crystal, symmetry, functional, result
P2PtSi3, P1, r2SCAN+rVV10 with independent particles and HSE06's gap, ε∞ (IPA) 15.07; spread in the absorption edge across light polarizations 0.04 eV; maximum theoretical power conversion efficiency (PCE) of a solar absorber layer 500 nm thick 13.4 %; absorption coefficient at 589 nm 12.14 per μm
CsLuCdTe3, Cmcm, r2SCAN+rVV10 with independent particles and r2SCAN+rVV10's gap, ε∞ (IPA) 6.85; spread in the absorption edge across light polarizations 0.62 eV